VNbCB (space group R3m, No. 160), under uniaxial strain of +1% in the [0001] direction / DFT (PBE) / V/N: 11 Å³ per atom
Sr2OsGaO6 (space group Fm-3m, No. 225) / DFT-LDA (remark: not the ground state) / theoretical VBM–CBM gap: 0.0 eV